We ran r2SCAN+U+rVV10 on γ-FeO2H in Cmc21 and found that its electron effective mass parallel to the layers is 2.3 m0, its density-of-states mass of conduction electrons is 7.0 m0, its effective density of states at the conduction band edge at 300 K is 4.7e+20 cm^-3, its separation between the lowest conduction band and the next one of the same spin is 0.02 eV, its hole effective mass mh* is 2.4 m0 and its in-plane effective mass of holes is 1.7 m0.